Computed values

When a pair made of indium substituting for tin and indium substituting for tin in rutile stannic oxide (+1 charge state, S = 3/2, symmetry close to C1) is calculated with PBEsol on HSE06 geometries (remark: a lower, rearranged state exists; a state with opposed spins is lower; the ground state is unsure; not a gapped ground state in this method), the combined contribution of all indium atoms to the net spin magnetisation is -0.02 electrons, the combined contribution of all oxygen atoms to the net spin magnetisation is 3.08 electrons and the combined contribution of all tin atoms to the net spin magnetisation is -0.06 electrons.